First-principles data

melt-quenched amorphous InGaZnO₄ (quench rate 3 K/ps), Zn atom (with a share of the trapped electrons; neighbours O at 1.97, 1.99 and 2.17 Å; nearest metal Ga at 2.66 Å; 1.49 Å from the defect) at an O vacancy (charge 0; the missing O was bonded to 1 Ga and 2 Zn; nearest metals Zn at 1.5 Å, Ga at 1.7 Å, Zn at 1.9 Å, Zn at 3.2 Å and Zn at 3.5 Å) by LAK ΔSCF on r2SCAN geometries (remark: not checked against measurements; a learned potential made the glass) -> Zn 2p binding energy relative to the average for zinc in the defect-free film 0.14 eV